Calculated properties

Compound  Symmetry  Theory  Result  experimental value
copper indium diselenide (CuInSe2)  P3m1  r2SCAN+rVV10  ΔHf -0.47 eV per atom  CuInSe2 (I-42d): formation enthalpy = -200 kJ/mol
Ba2CeAg5S6  C2/m  r2SCAN  magnetic moment per atom 0.07 μB/atom  -
CsCl-type TiTc  -  r2SCAN  shear modulus G 72.8 GPa; elastic modulus 196 GPa; Poisson ratio (ν) 0.35; ρ 8.20 g/cm3; K 217 GPa; universal elastic anisotropy index 0.66  -
C6H3ClN2O4  P2_12_12_1  r2SCAN+rVV10  hull distance 638 meV per atom; energy of cohesion 4.81 eV per atom; ρ 1.82 g/cm3  -